Calculated properties

TiSiC2 (space group P6_3mc), H_i^0, 32-atom supercell / r2SCAN meta-GGA (remark: doubtful) / net spin magnetisation per cell: 0.200 μB / highest spin magnetic moment among all atomic sites: 0.098 μB
Zn3Si2GeN6 (space group P31m), Ga_Si, site fraction 1/6 / PBE+D3 (remark: doubtful) / net spin magnetisation per cell: 0.295 μB / highest spin magnetic moment among all atomic sites: 0.024 μB
Si5GeN8 (space group Pm), neutral N vacancy (site 2 of 8), 28-atom cell / PBE+D3(BJ) / net spin magnetisation per cell: 1 μB / highest spin magnetic moment among all atomic sites: 0.209 μB
ordered WS0.5Se1.5 (space group P3m1), Bi_W (next to 3 S and 3 Se), site fraction 1/8 / r2SCAN+D3(BJ) / net spin magnetisation per cell: 1 μB / highest spin magnetic moment among all atomic sites: 0.224 μB